First-principles data

* ZrSiO4 [I41/amd], Sb migration by the interstitial mechanism, path: the lowest for long-range travel along one line, charge +3: DFT-r2SCAN (remark: it may have changed its form; not checked against measurements) diffusion barrier at +2% equibiaxial strain in the (001) plane 1.710 eV
* rhombohedral LAO, migration of the Ar interstitial, path: the lowest for long-range travel, charge 0: DFT-r2SCAN (remark: rough, as the host's stress is far from linear; a rival form or path lies close; it may have changed its form; not checked against measurements) diffusion barrier at +2% equibiaxial strain in the (001) plane 0.828 eV, lowest migration barrier over all orientations with uniaxial stress along [100] giving -1% strain 0.908 eV, lowest migration barrier over all orientations with uniaxial stress along [100] giving +1% strain 0.831 eV